Simulation summary

Q: What does r2SCAN+rVV10 give for a surface F atom (bonded to 3 Zn; level with the surface's top heavy atom; one of 6 alike) of fluorinated wurtzite ZnO(0001), with 5.6 bridging F per nm² (remark: the slab has an unscreened polarization field)?
A: The shortest F–Zn bond length is 2.07 Å and the F-Zn bond length (max) is 2.18 Å.

Task: estimate the rev-vdW-DF2 result for the reaction MoO(OH)I2* → MoOI2* + OH* on Mo(111) (remark: this method puts whole depositions too far uphill; a bond is so stretched that an adsorbate may be little more than its pieces).
Answer: reaction energy for separately adsorbed reactants and products 0.11 eV

Task: estimate the RPBE//r2SCAN+rVV10 result for the reaction N-MoCl4* + NH3 + NH3 → N-MoCl3(NH2)* + NH3·HCl (co-reactant's ligand exchange; following N-H* + MoCl5 → N-MoCl4* + HCl; the grafted Mo is bonded to one N of the surface; one surface proton has also moved) on β-Si3N4(0001) with 6.0 NH2 and 6.0 NH per nm² (1.50 nm² cell) (remark: r2SCAN+rVV10 missed its lab check on barriers; the saddle may be that of another motion).
Answer: Ea from the adsorbed state 0.92 eV, TS energy vs. separated reactants 0.46 eV and reverse activation energy from an intermediate 0.64 eV

Task: estimate the transition-state theory on optB88-vdW//r2SCAN+rVV10 result for the reaction [C4H9S]* + Hf(NEtMe)4 → NEtMe* + [C4H9S]Hf(NEtMe)3* (Hf(NEtMe)4 = tetrakis(ethylmethylamido)hafnium) at a full inhibitor layer of butanethiol (bound by BuSH → C4H9S* + ½ H2; 6.1 per nm²) on clean (111) surface of copper (1.48 nm² cell, gas at 10 Pa) (remark: not checked against measurements; a higher saddle may lie on the way; a product has no bond to the surface, and might desorb; a surface atom is drawn up, over an unknown barrier; an inhibitor lifts off the surface, over an unknown barrier; from a constrained structure, not a true saddle; the product can fall back, so it assumes a further step that takes 1 s; the separated products may be too high; with estimated vibrations).
Answer: log10 of the site-normalised net rate (s⁻¹) at 150 °C, parallel reactions not considered -28.2, log10 of the site-normalised net rate (s⁻¹) at 250 °C, parallel reactions not considered -26.0 and log10 of the site-normalised net rate (s⁻¹) at 350 °C, parallel reactions not considered -24.5

Task: estimate the ωB97M-V//ωB97X-D3(BJ) result for the gas-phase dissociation VMe3⁺ (rearranged) → VMe2 + CH3⁺ (remark: not checked against measurements).
Answer: 0 K dissociation energy 5.51 eV

Q: What does PBE0-D3(BJ)/SMD//B3LYP-D4 give for HF2⁻-mediated Y–O bond cleavage in the Y(OH)2(H2O)-OSi(OH)3 cluster model of yttrium silicate in aqueous solution (3 further explicit waters, etchant at 1 mol/L, a path on which the metal first binds the new group) (remark: this method missed its lab check; the metal has fewer neighbors than in many solids, so may react far more easily than its film; the metal may hold too few waters; ωB97M-V's barriers on metals are below measured ones; forms with a further bridge, which can be much lower, were left out)?
A: The Gibbs free energy of activation ΔG‡ at 25 °C for the greatest climb from the reactants or any previously reached minimum is 36.9 kJ/mol and the log10 of the pseudo-first-order Eyring rate constant per bond in s⁻¹ at 25 °C and 1 mol/L etchant is 6.3.

Q: What does r2SCAN give for interstitial H near the interface of orthorhombic Hf0.5Zr0.5O2(100) on amorphous SiO2 (4.1 Å into the orthorhombic Hf0.5Zr0.5O2 from interface 2, bonded to 1 O at charge +1, bonded to 1 Hf + 2 Zr at charge -1) (remark: one site in one model; a metastable level in HSE06; the H stays a proton, with its electrons on the stack's own atoms; the same calculation in HSE06 missed its lab check)?
A: The Fermi energy, from the orthorhombic Hf0.5Zr0.5O2 VBM, at which charge states 0 and -1 are equally stable is 1.78 eV.

Task: estimate the r2SCAN+rVV10 result for Zn/Si co-substituted wurtzite GaN with cation-site fractions of 25% Zn and 25% Si (stress-free, one quasi-random Ga24Zn12Si12N48 cell).
Answer: effective coordination of N atoms 3.5 and d_mean(N), bond length 1.880 Å

Task: estimate the ωB97X-D3(BJ) result for gaseous CaF2⁻ (doublet, anion of: calcium difluoride).
Answer: center–ligand internuclear distance R(Ca–F) 2.058 Å and F–Ca–F valence angle 119 degrees

Q: What does ωB97M-V/SMD//B3LYP-D4 with no outer waters and a literature proton hydration energy give for the protolytic equilibrium [WOF4(H2O)] ⇌ [WOF4(OH)]⁻ + H⁺ in aqueous medium (remark: this method missed its lab check; the method's mean absolute error on like measurements is 4.1 log units)?
A: The pKa (25 °C) is -6.1 and the ΔG° of reaction at 25 °C is -35.0 kJ/mol.

Q: What does HSE06 (relaxed in HSE06) give for chlorine substituting for oxygen in amorphous gallium zinc oxide with Ga:Zn = 1:2 (at an O site originally bonded to Ga at 1.85 Å, Zn at 1.97 Å, Zn at 2.02 Å, Zn at 2.12 Å) (remark: a learned potential made the glass; not checked against measurements; one site in one model)?
A: The reaction energy ΔE for V_O (charge 0) + ½Cl2 → filled site (charge +1) with EF at the conduction band minimum (negative if favourable) is -1.61 eV and the reaction energy ΔE for V_O (charge +2) + ½Cl2 → filled site (charge +1) with EF at the conduction band minimum (negative if favourable) is -2.26 eV.

Task: estimate the PBEsol on r2SCAN geometries result for Ru diffusing by the vacancy mechanism in ditantalum carbide (P-3m1) (on Ta's site, paired with a vacancy of Ta, rich limits set by the pure elements or spontaneous vacancies, ignoring other compounds) (remark: the same calculation in r2SCAN missed its lab check; a structure wasn't relaxed in its final electronic state; diffusion in real samples may be far faster).
Answer: activation energy of diffusion with equilibrium vacancies, Ta-rich 8.20 eV and activation energy of diffusion with equilibrium vacancies, C-rich 7.20 eV

Q: What does LC-ωPBE-D3(BJ)/SMD//B3LYP-D4 give for the aqueous cleavage of the Si-O bond of Si(OH)2F-OSiH3 (a cluster model of SiO2) by H2SO4 (3 further explicit waters, etchant at 1 mol/L, its parts already together, associative path) (remark: this method missed its lab check)?
A: The ΔG(separated reactants → reactant complex) at 25 °C is 24.3 kJ/mol, the relative Gibbs energy of TS1 (Si-O formation, 25 °C, separated reactants taken as zero) is 46.8 kJ/mol, the relative free energy ΔG of the adduct IM1 at 25 °C (separated reactants taken as zero) is 41.7 kJ/mol, the Gibbs free energy of the second transition state (H transfer) relative to the separated reactants at 25 °C is 66.2 kJ/mol, the Gibbs free energy change from the separated reactants to the second intermediate, an adduct, at 25 °C is 67.9 kJ/mol and the Gibbs free energy change from the isolated reactants to transition state 3 (silicon–oxygen bond scission) at 25 °C is 71.7 kJ/mol.

Task: estimate the r2SCAN result for W impurity in titanium disilicide (Fddd) (rich limits set by the pure elements or spontaneous vacancies, ignoring other compounds) (remark: this method missed its lab check).
Answer: equilibrium Ea for Ti-vacancy-assisted diffusion from the ground-state site, Ti-rich 9.62 eV and activation energy for Ti-vacancy-mediated diffusion at equilibrium under Si-rich conditions, referenced to the most stable site 8.03 eV

Q: What does rev-vdW-DF2 give for the H2Se adsorption complex on clean Ir(111) (coverage 0.98 per nm², intact) (remark: the same calculation in r2SCAN+rVV10 missed its lab check; at best metastable, as a reacted form is lower in r2SCAN+rVV10)?
A: The adsorption energy E_ads (negative = exothermic) is -1.13 eV.

Task: estimate the HSE06 result for the vacancy–N complex (V_In–N_O) in indium gallium zinc oxide (P2/m) (with its cations ordered, in its lowest form at each charge) (remark: depends on the cell's size; the supercell may bias an open shell's anisotropy; not checked against measurements).
Answer: Fermi level above EV at which the stable charge state changes between +2 and +1, for a hydrostatic volume change of -1.5% 2.217 eV, defect level E(+2/+1) − Ev, (001) biaxial strain of +2% 2.156 eV and thermodynamic transition level ε(+2/+1) relative to the valence band maximum, uniaxial stress along [100] giving +1% strain 2.325 eV

Task: estimate the PBEsol on HSE06 geometries result for N on C's site next to P on C's site in 4H-SiC (P63mc) (4H polytype, charge +1, spin 1/2, on the hexagonal site of C and the hexagonal site of C, about C1 symmetry, nucleus: Si with 4 C at 1.87 to 1.89 Å, 2.76 Å from the atom with the most spin) (remark: sensitive to the k-mesh).
Answer: integrated spin magnetization in the atom's Voronoi volume 0.040 electrons

Task: estimate the r2SCAN on r2SCAN+rVV10 geometries result for an O atom (in C8H21HfO4; bonded to C and Hf; one of 3 alike) of reacted Hf(OEt)4 (turned into C8H21HfO4 (with H from the slab, on O)) on SiO2(101) (α-cristobalite, single SiOH: 4.9 nm⁻²) (coverage 0.61 per nm²) (remark: other products may be lower).
Answer: O Bader charge (ground state) -1.22 e, Bader charge on core-ionised O, counting the hole's positive charge -0.70 e, screening electrons gained by the adsorbate with the core hole (Bader count, which overstates charge transfer) 0.10 and peak-to-peak variation of the initial-state oxygen 1s shift among like atoms 0.29 eV

Q: What does HSE06 ΔSCF on r2SCAN geometries give for an In atom (with a share of the trapped electrons; neighbours O at 2.12, 2.20, 2.21, 2.23 and 2.29 Å; nearest metal In at 2.81 Å; 2.09 Å from the defect) at an O vacancy (charge 0; the missing O was bonded to 3 In; nearest metals In at 1.5 Å, In at 2.1 Å, In at 2.5 Å, Zn at 2.8 Å and Zn at 3.3 Å) in amorphous 4:2:3 indium-gallium-zinc oxide (remark: not checked against measurements; a learned potential made the glass)?
A: The core-electron binding energy shift ΔCEBE of In 3d from the In mean in the defect-free film is -0.52 eV.

Task: estimate the transition-state theory on rev-vdW-DF2//r2SCAN+rVV10 (no better than guessing on published processes) result for the initial uptake of (1-ethyl-1,4-cyclohexadiene)(ethylbenzene)ruthenium after the inhibitor aniline (100 Pa; a layer with a one-molecule gap in each cell wherever it stays) on bare TiN(100) surface relative to an amorphous Si3N4 surface with NH2 and NH densities of 4.3 and 4.3 nm⁻² (precursor at 10 Pa) (remark: this method missed its lab check on sticking probabilities; first steps on ideal surfaces, not a film's selectivity; one patch of a glass that a learned potential made; the limits are for a further step that takes 1 s or no time; the slab has a lower form; this approach missed its lab check on selectivity; uptake on Si3N4 is rough; uptake on TiN(100) is rough).
Answer: lower limit of log10 of the uptake rate on TiN(100) over that on Si3N4 at 150 °C -12.0, lower limit of log10 of the uptake rate on TiN(100) over that on Si3N4 at 250 °C -9.4, lower limit of log10 of the uptake rate on TiN(100) over that on Si3N4 at 350 °C -7.7, log10 of the TiN(100)/Si3N4 uptake rate ratio, upper limit, at 150 °C -5.9, log10 of the TiN(100)/Si3N4 uptake rate ratio, upper limit, at 250 °C -5.2 and log10 of the TiN(100)/Si3N4 uptake rate ratio, upper limit, at 350 °C -4.7

Q: What does r2SCAN give for an O atom (of a hydroxyl; neighbours In at 2.17 Å (which has 6 O), In at 2.24 Å (6 O), In at 2.28 Å (6 O); H at 0.988 Å; 0.99 Å from the defect) at interstitial H (charge +1; as a hydroxyl; nearest metals In at 2.3 Å, Ga at 2.6 Å, In at 2.6 Å, In at 2.7 Å and Ga at 2.9 Å) in amorphous 2:2:1 indium-gallium-zinc oxide (remark: not checked against measurements; a learned potential made the glass; without the cell's charged background, about 0.2 eV higher per unit of positive charge; with the core hole its sign may differ)?
A: The initial-state ΔBE(O 1s) vs. the O mean in the defect-free film is 0.56 eV and the O 1s binding energy shift in the initial-state approximation, relative to the same atom without the defect is 0.80 eV.

Q: What does transition-state theory on r2SCAN+rVV10 give for one Mo adatom on a bare (010)-oriented NiSi surface (Pnma cell with its shortest axis along b) (remark: this method missed its lab check on barriers; probably depends on the cell's size; the thin slab distorts; the surface is metastable, as it has a lower form)?
A: The site-to-site jump frequency per path along the second-easiest direction at 25 °C is 2.2e-33 s⁻¹, the site-to-site jump frequency per path along the second-easiest direction at 100 °C is 3.6e-24 s⁻¹, the site-to-site jump frequency per path along the second-easiest direction at 250 °C is 1.2e-13 s⁻¹ and the site-to-site jump frequency per path along the second-easiest direction at 400 °C is 7.8e-08 s⁻¹.

Q: What does scalar-relativistic r2SCAN give for the Ca–La pair (neutral atoms, isolated) (lowest electronic state found, head-on collision, by centre-of-mass energy) (remark: not checked against measurements; r2SCAN's free La atom has a configuration that isn't the lowest in CCSD(T))?
A: The minimum approach distance at an energy of 1 eV is 2.272 Å, the minimum approach distance at an energy of 3 eV is 2.053 Å, the minimum approach distance at an energy of 10 eV is 1.767 Å, the minimum approach distance at an energy of 30 eV is 1.471 Å and the minimum approach distance at an energy of 100 eV is 1.142 Å.

Q: What does r2SCAN+rVV10 give for a surface Ge atom (bonded to 3 Ge, and to Cl of the adsorbate; 0.5 Å below the adsorbate-free surface's top heavy atom) beside reacted SiH2Cl2 (split into ClH2Si (on Ge) and Cl (on Ge)) on bare Ge(100), with buckled dimers (p(2×2)) (coverage 0.78 per nm²) (remark: other products may be lower)?
A: The shortest Ge-Ge bond distance is 2.46 Å, the maximum Ge–Ge bond length is 2.50 Å and the interatomic distance of the Ge-Cl bond (substrate to adsorbate) is 2.20 Å.